{"compound": "AsSeY2", "space_group": "I41/amd", "method": "r²SCAN", "EFG tensor eigenvalue V_zz for Se [×10²¹ V/m²]": 2.03, "asymmetry parameter η of the Se EFG tensor": 0.00}